DFT results

At the DFT (PBEsol) level, Cr2Se3 (space group P-31c) shows a net magnetization of 1.20 μB/atom.
According to OFR2, the rubidium magnesium copper telluride RbMgCuTe2 (space group I-4m2, tetragonal) (+1% uniaxial strain parallel to [110]) has an electron effective mass m* of 0.19 m₀.
At the DFT (PBEsol) level, intermetallic HfFe2Al (space group Fm-3m, cubic) (-1% uniaxial strain parallel to [110]) shows a net magnetization of 0.22 μB/atom.
At the OFR2 level, intermetallic Nb3Au2 (space group I4/mmm, tetragonal) (+3% uniaxial strain parallel to [001]) shows a calculated band gap of 0.00 eV.
At the HSE06@PBE level, SrAs2O6 (space group P-31m, trigonal) (under an applied pressure of 7.5 GPa) shows a calculated minimum direct energy gap of 6.240 eV.
At the DFT (r2SCAN) level, the chromium bismuth telluride Cr2BiTe6 (space group P-31m, trigonal) (spin-restricted) shows an average DOS within approximately ±0.4 eV of the Fermi level of 1.115 states/eV per atom.
According to OFR2, intermetallic MoCuAl2 (space group P4/mmm, tetragonal) has an average DOS within approximately ±0.2 eV of the Fermi level of 0.669 states/eV per atom and a Fermi-surface average of vF of 3.113 10⁵ m/s.
At the MACE-MPA-0 (machine-learned potential) level, intermetallic TiCuAl2 (space group P4/mmm, tetragonal) (remark: doubtful: it relaxed to a cell whose proportions differ from the given one's by over 8%; without LO-TO splitting) shows an ω_max(Γ) of 267 cm^-1.